Computed values

[DFT-HSE06] single oxygen vacancy with an added NH unit near the amorphous Al2O3/amorphous SiO2 heterointerface, depth in a-Al2O3 = 1.2 Å, relative to interface 1 (remark: one site in one model; the glass itself may hold the carrier; the passivant doesn't stay bonded at the defect; this method missed its lab check): thermodynamic charge-state transition energy (+3/+2) measured from the valence band top of amorphous Al2O3 = 0.17 eV
[DFT-HSE06] interstitial O near the interface of Al2O3 on GaN(0001), 3.2 Å into the GaN from interface 1, the Ga face, (0001), of GaN against Al2O3, bonded to 4 Ga at charge +2, bonded to 2 Ga + 1 N at charge 0 (remark: one site in one model; a metastable level; includes a wider rearrangement of the stack; the defect moves or rebonds away from this site; this method missed its lab check): thermodynamic charge-state transition energy (+1/0) measured from the valence band top of amorphous Al2O3 = 1.48 eV, E_CBM(a-Al2O3) − ε(+1/0) = 3.96 eV
[DFT-HSE06] O at an interstitial site near the interface between (001)-oriented bixbyite In2O3 and an amorphous Al2O3 overlayer, at a depth of 5.0 Å in amorphous Al2O3 from interface 1, bonded to 2 Al + 1 O for q = 0 and to 3 Al for q = -2 (remark: one site in one model; a metastable level; its depth differs with its charge; this method missed its lab check): thermodynamic charge-state transition energy (-1/-2) measured from the valence band top of amorphous Al2O3 = 1.63 eV, E_CBM(a-Al2O3) − ε(-1/-2) = 3.81 eV
[DFT-HSE06] O vacancy near the interface of orthorhombic HfO2(100) on amorphous Al2O3, 0.1 Å from interface 2 in a-Al2O3, coordinated by 2 Al and 2 Hf (remark: one site in one model; the glass itself may hold the carrier; this method missed its lab check): thermodynamic charge-state transition energy (-1/-2) measured from the valence band top of amorphous Al2O3 = 4.98 eV, E_CBM(a-Al2O3) − ε(-1/-2) = 0.46 eV
[DFT-HSE06] N_O near the a-Al2O3/a-InGaZn4O7 interface, 2.2 Å from interface 1 in a-InGaZn4O7, coordinated by 4 Zn (remark: one site in one model; includes a wider rearrangement of the stack; this method missed its lab check): thermodynamic charge-state transition energy (+4/0) measured from the valence band top of amorphous Al2O3 = 1.23 eV, E_CBM(a-Al2O3) − ε(+4/0) = 4.21 eV
[DFT-HSE06] arsenic vacancy (V_As) close to the interface of gallium-terminated GaAs(001) with Al2O3, interface 1, upper (001) surface of GaAs, cation-terminated, adjoining Al2O3: site 4.7 Å within GaAs, bonded to 4 Ga (remark: one site in one model; a metastable level; this method missed its lab check): thermodynamic charge-state transition energy (0/-1) measured from the valence band top of amorphous Al2O3 = 3.41 eV, E_CBM(a-Al2O3) − ε(0/-1) = 2.03 eV
[HSE06+D3(BJ)] Mo replacing Al near the interface of amorphous Al2O3 on a single MoS2 layer, 2.3 Å from interface 1 in a-Al2O3, coordinated by 4 O (remark: one site in one model; includes a wider rearrangement of the stack; not converged with the cell's size; this method missed its lab check): thermodynamic charge-state transition energy (+2/+1) measured from the valence band top of amorphous Al2O3 = 1.64 eV, E_CBM(a-Al2O3) − ε(+2/+1) = 3.80 eV